Calculated properties

BiAlGeO5 (Pbam) by r2SCAN -> effective mass of electrons 0.55 m0
ScNi4B4 (P42/nmc, #137) by r2SCAN -> mean atomic volume 9 Å^3/atom